the rock-salt strontium selenide(100) surface (space group Fm-3m) (top layer SrSe, then SrSe) was studied in r²SCAN+rVV10, where its outer atoms move out from slab middle (Sr) equals -0.07 Å and its outer atoms move out from slab middle (Se) equals 0.02 Å. The (001) surface of Mn2RuSn (space group I-4m2) (ending in half a plane of MnSn over MnRu) was studied in r2SCAN, where its outer atoms move out from slab middle (Sn) equals 0.00 Å and its outer atoms move out from slab middle (Mn) equals -0.36 Å. Within r2SCAN, the (100) face of Cu<sub>2</sub>PtO<sub>5</sub> (copper platinum oxide) (space group C2/c) (top layer O, then Cu) is found to have an outer atoms move out from slab middle (O) of -0.08 Å. Within r2SCAN, the intermetallic MgPtAl(100) surface (space group Pnma) (top layer Mg, then Al) is found to have an outer atoms move out from slab middle (Mg) of -0.22 Å. Within r2SCAN, the Y<sub>3</sub>Mg<sub>2</sub>RhIr<sub>2</sub>In(010) surface (space group Amm2) (top layer Y, then Ir) is found to have an outer atoms move out from slab middle (Y) of -0.13 Å. The (110) face of Nb<sub>4</sub>FeP (niobium iron phosphide) (space group P4/mcc) (top layer half a plane of Nb, then Nb) was studied in r2SCAN, where its outer atoms move out from slab middle (Nb) equals -0.35 Å. Within r2SCAN, the (10-12) face of Zr<sub>2</sub>Fe<sub>3</sub>Ge (zirconium iron germanide) (space group P6<sub>3</sub>/mmc) (top layer Zr, then 2 Fe, Zr and Fe) is found to have an outer atoms move out from slab middle (Zr) of -0.26 Å. the alpha-beryllium nitride(111) surface (top layer 3 Be, then 3 Be and 6 Be) was studied in r2SCAN, where its outer atoms move out from slab middle (Be) equals -0.23 Å.